Computed values

At the PBEsol level, Ge3Si7 (R3m, no. 160) (+1.5% (0001) biaxial strain, out-of-plane dimension fixed) shows a lowest optical phonon at the zone centre (negative if imaginary) of 61.06 cm⁻¹.